InGaZnO4 with an amorphous structure, Zn atom (bonded to 4 O; 3.15 Å from the defect) at an O vacancy holding two H (charge 0; as two H on metals; the missing O was bonded to 3 In and 1 Zn; nearest metals In at 1.8 Å, Zn at 2.0 Å, In at 2.2 Å, In at 2.6 Å and Ga at 3.5 Å) | DFT (r2SCAN) (remark: such values missed their lab check; a learned potential made the glass; includes a lasting rearrangement of the glass; the sign means little, as η is near 1) | nuclear quadrupole coupling constant C_Q of ⁶⁷Zn: -15.3 MHz | quadrupole asymmetry parameter η: 0.99